DFT results

Formula  Case  Functional  Remark  Result
a-SiO₂ in the dried state (surface concentration of free OH: 1.4/nm²) with Si sites that are strained and exposed  reaction [C6H6N]* + Ru(tmm)(CO)3 → [C6H6N]Ru(tmm)(CO)2* + CO (Ru(tmm)(CO)3 = tricarbonyl(trimethylenemethane)ruthenium) at a full inhibitor layer of aniline (bound by aniline → C6H6N* + H*; 1.4 per nm²), 1.45 nm² supercell, gas pressure 10 Pa  transition-state theory on r2SCAN+rVV10  not checked against measurements; an unconfirmed saddle; one patch of a glass that a learned potential made; the slab has a lower form; with estimated vibrations  log10 of the prefactor of the reaction from the adsorbed state in s⁻¹ (250 °C) 12.4; log10 of the rate constant of the reaction from the adsorbed state in s⁻¹ (250 °C) -5.2
amorphous HfO2 with 6.7 OH per nm²  reaction O-H* + MoCl5 → O-MoCl4* + HCl at a full inhibitor layer of butanethiol (bound by BuSH + OH* → C4H9S* + H2O; 3.3 per nm²), 1.19 nm² cell, gas at 10 Pa  transition-state theory on r2SCAN+rVV10  not checked against measurements; from a constrained structure, not a true saddle; one patch of a glass that a learned potential made; the products lie above the transition state; with estimated vibrations  log10 of the prefactor of the reaction from the adsorbed state in s⁻¹ (400 °C) 13.2; log10 of the rate constant of the reaction from the adsorbed state in s⁻¹ (400 °C) 0.7